Calculated properties

## MoSi3C4 (Cm), (010) surface, 6.1 Å film
DFT-PBEsol results
density of states within about 0.2 eV of the Fermi level: 0.316 states/eV per atom

## V-Mn-Al compound V₄MnAl (P4/mmm, tetragonal), (110) surface plane, 8.4 Å thick
DFT-PBEsol results
density of states within about 0.2 eV of the Fermi level: 1.030 states/eV per atom

## Sr-Au-Ag compound Sr₂Au₃Ag (Cm, monoclinic), (010) surface plane, 9.4 Å thick
DFT-PBEsol results
density of states within about 0.2 eV of the Fermi level: 0.400 states/eV per atom

## Pd-Au compound Pd₃Au₄ (Immm, orthorhombic), (010) surface plane, 7.9 Å thick
DFT-HSE06 results
density of states within about 0.2 eV of the Fermi level: 0.286 states/eV per atom

## Ti₃Sn₂N₅ (titanium tin nitride) (C2/m, monoclinic), (100) surface plane, 10.0 Å thick
DFT-PBEsol results
density of states within about 0.2 eV of the Fermi level: 0.257 states/eV per atom

## Ta-Nb-Ru compound TaNb₅Ru₆ (Immm, orthorhombic), (010) surface plane, 10.3 Å thick
DFT-r2SCAN results
density of states within about 0.2 eV of the Fermi level: 0.645 states/eV per atom

## Al₂VO₅ (aluminum vanadium oxide) (Cmcm, orthorhombic), (001) surface plane, 14.3 Å thick
r²SCAN+D3(BJ)-ATM results
density of states within about 0.2 eV of the Fermi level: 0.091 states/eV per atom
spin polarisation near the Fermi level: 100 %
largest spin moment on one atom: 0.907 μB

## Mg3AgCu2 (P4/mmm), (110) surface, 8.8 Å film
DFT-r2SCAN results
remark: doubtful
density of states within about 0.2 eV of the Fermi level: 0.377 states/eV per atom

## V-Ni-Al compound VNi₂Al₃ (P4/mmm, tetragonal), (110) surface plane, 3.9 Å thick
DFT-r2SCAN results
density of states within about 0.2 eV of the Fermi level: 0.671 states/eV per atom

## Ti-Pd compound TiPd₈ (I4/mmm, tetragonal), (001) surface plane, 7.7 Å thick
DFT-r2SCAN results
density of states within about 0.2 eV of the Fermi level: 0.893 states/eV per atom

## Ta-Ag-Al compound Ta₂AgAl₃ (P6₃/mmc, hexagonal), (101̄0) surface plane, 4.5 Å thick
SOGGA results
density of states within about 0.2 eV of the Fermi level: 1.023 states/eV per atom

## TiFe3Al2 (P4/mmm), (110) surface, 12.2 Å film
DFT-r2SCAN results
remark: doubtful
density of states within about 0.2 eV of the Fermi level: 0.692 states/eV per atom
spin polarisation near the Fermi level: -31.23 %
largest spin moment on one atom: 2.372 μB

## NiBiTe (Pmn21)
DFT-r2SCAN results
density of states within about 0.2 eV of the Fermi level: 0.587 states/eV per atom

## Y-Co-Cu compound Y₆CoCu₅ (Immm, orthorhombic), (001) surface plane, 7.2 Å thick
DFT-PBEsol results
remark: doubtful
density of states within about 0.2 eV of the Fermi level: 0.923 states/eV per atom

## Pb₂RuBiO₆ (lead ruthenium bismuth oxide) (P2₁/c, monoclinic), (001) surface plane, 16.6 Å thick
DFT (LDA) results
remark: not the ground state
density of states within about 0.2 eV of the Fermi level: 0.469 states/eV per atom
spin polarisation near the Fermi level: 15.34 %
largest spin moment on one atom: 1.313 μB

## LiCeCu2P2, (11-20) film, about 8 Å thick, with Lu for the outermost Ce
BEEF-vdW results
density of states within about 0.2 eV of the Fermi level: 0.369 states/eV per atom
spin polarisation near the Fermi level: 81.10 %
largest spin moment on one atom: 0.847 μB

## Hf-Ta-Ir compound HfTa₄Ir₅ (P4/mmm, tetragonal)
HSEsol results
density of states within about 0.2 eV of the Fermi level: 0.601 states/eV per atom

## U-Ni-Sn compound U₂Ni₂Sn (P4/mbm, tetragonal), (100) surface plane, 6.7 Å thick
DFT-HSE06 results
density of states within about 0.2 eV of the Fermi level: 0.315 states/eV per atom
spin polarisation near the Fermi level: 14.61 %
largest spin moment on one atom: 1.545 μB

## Ru-Co-Ni compound RuCo₂Ni (R3m, rhombohedral), (112̄0) surface plane, 3.8 Å thick
DFT-HSE06 results
remark: doubtful: the run may have ended in a false, metastable or unconverged electronic or spin state
density of states within about 0.2 eV of the Fermi level: 0.228 states/eV per atom
spin polarisation near the Fermi level: 37.24 %
largest spin moment on one atom: 2.230 μB

## Ca-Ni-Cu-Sn compound Ca₂NiCuSn₄ (Amm2, orthorhombic)
BEEF-vdW results
density of states within about 0.2 eV of the Fermi level: 0.383 states/eV per atom

## Zr3Fe (Cmcm)
r²SCAN+rVV10 results
density of states within about 0.2 eV of the Fermi level: 1.100 states/eV per atom

## Sc-Ru-Co compound Sc₄Ru₃Co (I4/mmm, tetragonal), (100) surface plane, 11.1 Å thick
DFT-PBEsol results
density of states within about 0.2 eV of the Fermi level: 0.856 states/eV per atom

## simple cubic Po, (110) surface plane, 11.7 Å thick
r²SCAN+SOC results
remark: doubtful
density of states within about 0.2 eV of the Fermi level: 0.603 states/eV per atom

## Au₃Sb₂ (gold antimonide) (Ibam, orthorhombic)
DFT-r2SCAN results
density of states within about 0.2 eV of the Fermi level: 0.394 states/eV per atom

## SnZr₄C₂Sb (P6̄m2, hexagonal), (112̄0) surface plane, 8.4 Å thick
DFT (LDA) results
density of states within about 0.2 eV of the Fermi level: 0.490 states/eV per atom

## HfGe₂BiO₈, (100) thin film, t ≈ 10 Å, outermost O atoms replaced with Se
mBEEF results
remark: doubtful
density of states within about 0.2 eV of the Fermi level: 0.131 states/eV per atom

## V₅Se₄ (vanadium selenide) (I4/m, tetragonal), (101) surface plane, 9.2 Å thick
DFT-PBEsol results
density of states within about 0.2 eV of the Fermi level: 0.820 states/eV per atom

## Ag-Zn compound Ag₄Zn₅ (I4/mmm, tetragonal), (100) surface plane, 12.4 Å thick
r²SCAN+SOC results
density of states within about 0.2 eV of the Fermi level: 0.273 states/eV per atom

## BaSc₂As₂ (barium scandium arsenide) (I4/mmm, tetragonal), (101) surface plane, 8.3 Å thick
SCAN+rVV10 results
density of states within about 0.2 eV of the Fermi level: 1.000 states/eV per atom

## Mn-Fe compound Mn₃Fe, (0001) thin film, t_film ≈ 12 Å, surface ∥ parent {0001}_hex, Co replacing the outermost Fe
DFT-PBEsol results
density of states within about 0.2 eV of the Fermi level: 1.268 states/eV per atom

## Mg4Sn3 (Immm), (100) surface, 8.1 Å film
DFT (LDA) results
density of states within about 0.2 eV of the Fermi level: 0.464 states/eV per atom

## Mo-Ag compound Mo₆Ag (Fmmm, orthorhombic)
BEEF-vdW results
density of states within about 0.2 eV of the Fermi level: 0.638 states/eV per atom